ordered W0.25Mo0.75S2, two-dimensional crystal, +1.5% uniaxial strain along a shortest lattice vector | DFT-PBEsol (remark: doubtful) | hole effective mass mh* harmonically averaged over directions: 0.515 m0
Ge1 O7 Si1 Y2 (Cm), +1% uniaxial strain along [001] | WC | hole effective mass mh* harmonically averaged over directions: 3.118 m0
ordered Hf0.25Zr0.75O2 (Amm2) | DFT-PBEsol (remark: doubtful) | hole effective mass mh* harmonically averaged over directions: 1.617 m0
Nb1 O10 Ta2 V1 (Pm), -2.4% biaxial strain in the (001) plane, other dimensions held | DFT-r2SCAN | hole effective mass mh* harmonically averaged over directions: 2.342 m0 | E_strained − E_unstrained: 21.68 meV atom⁻¹ | mean biaxial stress (tension positive): -11.25 GPa
Br3 Cs2 F3 In2 (R3m), +2.4% biaxial strain in the (0001) plane | DFT-PBE | hole effective mass mh* harmonically averaged over directions: 1.293 m0
Ga1 O4 Sc1 Zn1 (Imma) | DFT-PBEsol | hole effective mass mh* harmonically averaged over directions: 1.314 m0
Sn3Si5 (C2/c), -1.2% uniaxial strain along [100] | DFT (LDA) | hole effective mass mh* harmonically averaged over directions: 0.163 m0 | E_strained − E_unstrained: 1.339 meV atom⁻¹ | axial stress under uniaxial loading (tensile positive): -1.505 GPa
Al2 Cs2 O3 S1 (R-3m), +1.5% biaxial strain in the (0001) plane | DFT-PBE (remark: doubtful) | hole effective mass mh* harmonically averaged over directions: 1.817 m0 | E_strained − E_unstrained: 5.392 meV atom⁻¹
scandium niobate (P-4m2) | DFT-PBE | hole effective mass mh* harmonically averaged over directions: 1.295 m0
LiGaF4 (R-3m) | DFT-r2SCAN (remark: doubtful) | hole effective mass mh* harmonically averaged over directions: 2.924 m0
Sb2SeTe2, sheet, +0.75% uniaxial strain along a shortest lattice vector | WC | hole effective mass mh* harmonically averaged over directions: 0.565 m0
ordered K0.6Na0.4Br (I4/mmm) | DFT-PBEsol | hole effective mass mh* harmonically averaged over directions: 1.297 m0
K1 Sb1 Se2 (P2/c) | DFT-PBE | hole effective mass mh* harmonically averaged over directions: 1.406 m0
α-silicon nitride, +2.4% uniaxial strain along [11-20], other dimensions held | DFT-PBE (remark: doubtful) | hole effective mass mh* harmonically averaged over directions: 1.395 m0 | E_strained − E_unstrained: 6.661 meV atom⁻¹
In1 N4 Sc2 Y1 (R-3m) | DFT-r2SCAN | hole effective mass mh* harmonically averaged over directions: 0.421 m0
gamma-CuBr (F-43m) | DFT (LDA) (remark: doubtful: the gap is so narrow that the bands may be inverted) | hole effective mass mh* harmonically averaged over directions: 0.275 m0; vs measured: hole mass = 1.4 m_e
GaAl2As3 (Imm2), -2.4% uniaxial strain along [100] | DFT-PBEsol | hole effective mass mh* harmonically averaged over directions: 0.183 m0 | E_strained − E_unstrained: 4.618 meV atom⁻¹ | axial stress under uniaxial loading (tensile positive): -2.707 GPa
Al5 As2 P1 Sb2 (Cm) | DFT-PBE (remark: doubtful) | hole effective mass mh* harmonically averaged over directions: 0.337 m0
alpha-NaS (P-62m), -1% biaxial strain in the (0001) plane | DFT-PBE | hole effective mass mh* harmonically averaged over directions: 1.059 m0 | E_strained − E_unstrained: 1.258 meV atom⁻¹ | mean biaxial stress (tension positive): -0.678 GPa
Al2 Ga1 In1 P4 (Cm), -1.5% biaxial strain in the (001) plane | DFT-PBEsol | hole effective mass mh* harmonically averaged over directions: 0.282 m0 | E_strained − E_unstrained: 4.413 meV atom⁻¹ | mean biaxial stress (tension positive): -2.178 GPa
F8 Pb1 Sr3 (C2/m) | DFT-PBEsol (remark: doubtful) | hole effective mass mh* harmonically averaged over directions: 4.913 m0
Al1 In3 N6 Sc2 (Amm2) | DFT-r2SCAN | hole effective mass mh* harmonically averaged over directions: 1.552 m0
C2 Fe1 Li1 O6 (R32) | PBE+D2 (remark: doubtful) | hole effective mass mh* harmonically averaged over directions: 2.970 m0
Ba3SrHf2O8 (Amm2) | DFT-PBE | hole effective mass mh* harmonically averaged over directions: 1.702 m0